DFT results

MoO3 [Ima2] was studied in r2SCAN+U, where its formation energy equals -1.86 eV/atom. In experiments on MoO3 (orthorhombic MoO3 type, Pnma), the formation enthalpy is -180.3 kcal/mol (298 K). Within DFT-r2SCAN, K2NaVOF5 [I4mm, No. 107] is found to have a density of 3.11 g/cm³, an energy above competing phases of -35 meV/atom and a cohesive energy of 4.58 eV/atom. KLa2OsO6 [P21/c] was studied in DFT-r2SCAN, where its density equals 6.68 g/cm³, its energy above competing phases equals 38 meV/atom and its cohesive energy equals 5.96 eV/atom. Within DFT-r2SCAN, Lu3C4 [P4/mmm, No. 123] (spin-paired calculation) is found to have a formation energy of -0.47 eV/atom. Within r2SCAN+U, Mg2FeTaO6 [R3, No. 146] is found to have a volume of 10.6 Å³/atom. Within DFT-PBE, Rb3U3Se2S4 [C2/m, No. 12] is found to have a magnetic moment of 0.75 μB/atom. Ru2Ir2Zn [P-3m1] was studied in DFT-r2SCAN, where its calculated band gap equals 0.00 eV. Mg4(CN2)N2 [R-3m, No. 166] was studied in DFT-r2SCAN, where its magnetic moment equals 0.00 μB/atom. CuGaGeS4 [I-4, No. 82] was studied in DD-r2SCANH with spin-orbit coupling, where its excess of the least direct gap over the band gap by DD-r2SCANH equals 0.00 eV. C3H2N2Cl4 [Cm, No. 8] was studied in r2SCAN+D4, where its density equals 1.77 g/cm³ and its energy above competing phases equals 201 meV/atom. Within DFT-PBE, Na5Mn6Sb4As2 [I4/mmm, No. 139] is found to have a largest atomic moment of 3.58 μB, a magnetisation of 0.00 T, a size of the spin polarisation at Fermi level of 0.0 % and a lead of parallel spins over the best other order of -319 meV per magnetic atom. CrW3N6 [C2/m, No. 12] was studied in DFT-r2SCAN, where its largest atomic moment equals 2.39 μB, its magnetisation equals 0.00 T and its lead of parallel spins over the best other order equals -47 meV per magnetic atom. Within DFT-HSE06, Cs2NiSb2 [I4/mmm] is found to have a calculated band gap of 0.38 eV. Li5CuO3 [Cccm] was studied in DFT-HSE06, where its calculated band gap equals 3.27 eV. LiMnRuBr6 [P312, No. 149] was studied in r2SCAN+U+rVV10, where its formation energy equals -0.94 eV/atom. AgRuF7 [P21] was studied in r2SCAN+rVV10, where its calculated least direct gap equals 0.78 eV. Zn2Co3FeO8 [R-3m] was studied in r2SCAN+U, where its calculated least direct gap equals 1.99 eV. B3As [R3, No. 146] was studied in DFT-HSE06, where its calculated least direct gap equals 2.38 eV. CaSm3C [Pm-3m, No. 221] was studied in DFT-r2SCAN (remark: 4f moments left out), where its magnetic moment equals 0.20 μB/atom. FeCoTlAs2 [P4/nmm] was studied in DFT-r2SCAN, where its formation energy equals -0.07 eV/atom. Na5Ba2MnSi2 [Amm2, No. 38] was studied in DFT-r2SCAN, where its largest atomic moment equals 3.84 μB, its magnetisation equals 0.00 T, its size of the spin polarisation at Fermi level equals 2 % and its lead of parallel spins over the best other order equals -208 meV per magnetic atom. Within DFT-r2SCAN, KTiAs [P4/nmm, No. 129] is found to have a calculated band gap of 0.00 eV. Within DFT-r2SCAN, UCoGa5 [P4/mmm, No. 123] (spin-paired calculation) is found to have a formation energy of -0.30 eV/atom. CdCl2-type manganous chloride (gap: HSE06, wavelength: 589, thickness: 500) was studied in r2SCAN+U+rVV10 with independent particles and HSE06's gap, at 589 nm, where its refractive index at 589 nm, if that lies below the direct gap equals 1.85 and its birefringence at 589 nm, if that lies below the direct gap equals 0.050. Within DFT-r2SCAN, Ta4Co5Si3 [C2/m, No. 12] is found to have a volume of 12.6 Å³/atom. Within DFT-r2SCAN, ZrNiSi [Pnma, No. 62] is found to have a mismatch between the filled Ni d states and palladium's of 0.57 eV. AuPS4 [C2/m, No. 12] was studied in DFT-HSE06, where its calculated band gap equals 2.16 eV. Within G₀W₀@r2SCAN, before the exciton, KLaTi2O6 [P4/mmm, No. 123] is found to have a calculated band gap by G0W0, before the exciton of 3.50 eV. MnTiCl5 [C2/m, No. 12] was studied in r2SCAN+U, where its density equals 2.63 g/cm³ and its energy above competing phases equals 7 meV/atom. Within DFT-HSE06, MgBe2H6 [C2/c] is found to have a calculated least direct gap of 6.10 eV. RbMn2I3Br2 [C2, No. 5] was studied in DFT-r2SCAN, where its volume equals 41.0 Å³/atom. Re3Se2Br5 [R3, No. 146] was studied in r2SCAN+rVV10, where its volume equals 29.7 Å³/atom.